First-principles data

Ir(111) surface with a 1/4 ML (2×2) oxygen overlayer in fcc hollow sites, surface Ir atom (bonded to 9 Ir, and to C of the adsorbate; 1.1 Å below the adsorbate-free surface's top heavy atom) beside intact adsorbed (1,3-cyclohexadiene)(methylcyclopentadienyl)iridium, adsorbed at a surface density of 0.98 × 10¹⁴ per cm²
functional: r2SCAN ΔSCF on r2SCAN+rVV10 geometries
remark: its lab check passed, but had no case like this
Ir 4f7/2 BE (vs. EF, one-point calibration to experiment): 60.47 eV
ΔBE(Ir 4f7/2) vs. the substrate peak: -0.33 eV
initial-state contribution to the substrate-referenced iridium 4f7/2 binding-energy shift: -0.50 eV
Ir 4f7/2 XPS shift due to final-state effects, measured from the substrate's own peak: 0.17 eV